The reaction Co(CO)* + 2 Cl* → Co vacancy + CoCl2(CO)(g) at a top Co atom (originally bonded to 5 Cl) on (10-14) surface of CoCl$_{2}$ (1.49 nm² cell) was studied in ωB97M-V//r2SCAN+rVV10 (remark: not checked against measurements; another spin state is close in energy), where its E$_{des}$(etch product) equals 3.63 eV.